Computed values

compound, space group, system, method, remark, result
"a-SiCN:H (39 at.% H, Si₃₆N₂₂C₂₈H₅₄)", -, "reaction Si-N + H2 → Si-H + H-N of one molecule with one Si-N bond, one representative 1.77 Å bond, attacked Si coordinated by 1 N and 3 C, leaving N by 3 Si at 113° and 119° to that bond", transition-state theory on r2SCAN+rVV10, not checked against measurements; the glass is a bond-switching model; the highest of 2 saddles; no tunnelling or back reaction, "log10 of the prefactor in s⁻¹ (including the zero-point term, 900 °C) 8.9"
hexagonal La₂O₃, -, "C_O defect, charge -1, spin 1/2, on the O site with 6 La at a mean 2.73 Å, about D3d symmetry, nucleus: La with 6 O at 2.39 to 2.78 Å and 1 C at 2.73 Å, 2.73 Å from the atom with the most spin, mean of 6 alike", HSE06, the isotropic part lacks core polarization, isotropic ¹³⁹La hyperfine coupling a 44.4 MHz; axial ¹³⁹La hyperfine coupling b (A∥ = a + 2b) 14.7 MHz
"W(110), with half a layer of O in threefold hollows (2×1)", -, "reaction aniline → NHPh* + H* (by N-H scission, with the H going to the surface's O), 1.13 nm² cell", rev-vdW-DF2//r2SCAN+rVV10, not checked against measurements, "reaction energy (from the separated reactants to the adsorbed products, with the surface annealed) -0.61 eV"
"monoclinic (P21/c) Hf0.5Zr0.5O2 with Gd on 3.12% of the cation sites, Sc on 3.12% of the cation sites and compensating vacancies on 1.56% of the O sites", -, "stress-free, one quasi-random Hf15Zr15GdScO63 cell", LDA, not checked against measurements, mean optical permittivity 5.08
low-density non-crystalline InGaZnO₄ (mass density 5.53 g/cm³), -, "Zn atom (with a share of the trapped electrons; neighbours O at 1.96, 2.09 and 2.34 Å; nearest metal Zn at 2.49 Å; 2.47 Å from the defect) at interstitial H (charge -1; as a hydroxyl; nearest metals Ga at 2.4 Å, Zn at 2.5 Å, Zn at 2.5 Å, Zn at 2.9 Å and Ga at 3.1 Å)", r²SCAN, "a learned potential made the glass; it may ionize in a larger cell; metals trap two of the electrons, and in HSE06 such forms are almost never as stable as charge +1; includes a lasting rearrangement of the glass", gain of s electrons in the atom's sphere (relative to the same atom without the defect) 0.11
organosilicate glass (SiCOH) with one methyl group to each Si (modelled as Si22C22O33H66), -, "reaction Si-O + H2 → Si-H + H-O of one molecule with one Si-O bond, at one 1.64 Å bond picked for a low transition state, with the attacked Si bonded to 2 O and 2 C, and the leaving O to 2 Si at an angle of 137° to the bond", r2SCAN+rVV10, the glass is a bond-switching model, "calculated gap of the cell at Γ (before the molecule comes) 5.91 eV; calculated gap of the cell at Γ (with the molecule beside it, before it reacts) 5.99 eV; calculated gap of the cell at Γ (at the transition state) 4.96 eV; calculated gap of the cell at Γ (in the product) 6.14 eV"
tetragonal TaNi₃, -, -, r²SCAN, not checked against measurements, ballistic conductance per area (across the (001) plane) 0.521 ×10¹⁵ S/m²; ballistic conductance per area (across the (100) plane) 0.551 ×10¹⁵ S/m²; ballistic conductance per area (across the (110) plane) 0.599 ×10¹⁵ S/m²; ballistic conductance per area (across the (101) plane) 0.545 ×10¹⁵ S/m²; ballistic conductance per area (across the (111) plane) 0.590 ×10¹⁵ S/m²; ballistic conductance per area (mean over all planes) 0.561 ×10¹⁵ S/m²
InP, -, "O_P defect, charge 0, spin 1/2, about Td symmetry, nucleus: P with 4 In at 2.56 Å, 7.23 Å from the atom with the most spin, mean of 12 alike, the lower in isotropic coupling's size of 2 such", r2SCAN on HSE06 geometries, -, net spin on the atom (in its Voronoi cell) 0.001 electrons
"HfO₂ with the monoclinic P21/c structure, Ca acceptors on 3.12% of the cation sublattice, O-site vacancies (1.56%) providing charge compensation", -, "epitaxially strained to the (001) plane of the polar phase at +3% biaxial strain, in its own lowest-energy orientation, single Hf₃₁CaO₆₃ SQS", HSE06 on r2SCAN+rVV10 geometries, not checked against measurements, energy relative to the polar Pca21 film -119.1 meV per formula unit
BaPd₂As₂, P4/mmm, r2SCAN lattice parameters and atomic positions, PBEsol + Boltzmann transport with a constant mean free path, not checked against measurements, "transverse orbital magnetoresistance Δρ/ρ (averaged over three axes, with field times mean free path at 100 T nm) 1.2 %; transverse orbital magnetoresistance Δρ/ρ (averaged over three axes, with field times mean free path at 1000 T nm) 24 %; longitudinal orbital magnetoresistance Δρ/ρ (averaged over three axes, with field times mean free path at 100 T nm) 0.23 %; longitudinal orbital magnetoresistance Δρ/ρ (averaged over three axes, with field times mean free path at 1000 T nm) 3.7 %"
Nb_W point defect in suspended monolayer 2H-WS₂, -, -, rev-vdW-DF2, not checked against measurements, formation energy when neutral (from bcc Nb and bcc W) -0.48 eV
wz-Al₀.₈₃Sc₀.₁₇N with a cation-site Y concentration of 16.7%, -, "σ = 0, Al₃₂Sc₈Y₈N₄₈ SQS (one configuration), homogeneous P reversal, wurtzite → h-BN-like → inverted wurtzite", r2SCAN+rVV10, not checked against measurements, "switching barrier 149.7 meV per formula unit; energy of the reversed state relative to the start, with the dopants left in place -11.3 meV per formula unit"
SiI adsorbed on Mo/Si-terminated tetragonal MoSi2(110), -, -, r2SCAN+rVV10//rev-vdW-DF2, the same calculation in rev-vdW-DF2 missed its lab check, "formation energy (against SiH4(g), HI(g) and H2(g)) -1.88 eV"
an extra Ge atom in fluorosilicate glass (SiOF) with 7% F, -, "charge 0, mean over cells' lowest sites", HSE06 on r2SCAN geometries, not checked against measurements; the glass is a bond-switching model, solution energy (against a free Ge atom) -0.60 eV
one Bi atom on unsupported monolayer h-BN with a four-atom pore (one B and its three neighbours missing), -, -, rev-vdW-DF2 on r2SCAN+rVV10 geometries, the same calculation in r2SCAN+rVV10 missed its lab check, "binding energy (at its deepest site, against the free atom, positive if bound) 1.25 eV; energy relative to the free atom (at the transition state for passing through) 1.93 eV; energy relative to an adatom on the pristine sheet (at its deepest site) -1.07 eV; energy relative to an adatom on the pristine sheet (at the transition state for passing through) 2.11 eV"
a shorted capacitor of polar (Pca21) Hf0.5Zr0.5O2 (001) between IrAl(110) electrodes, -, "8 cation planes thick, ordered alloy, CsCl-type IrAl strained to fit the film, abrupt single-domain model, polarization counted from cubic fluorite, polarized from bottom to top, with one O vacancy in the outermost layer at the top interface, one per 79 Å², neutral cell", PBEsol with a finer k-mesh on r2SCAN+rVV10 geometries, not checked against measurements, "vacancy formation energy (relative to O2 at 0 K, uncorrected) 3.66 eV"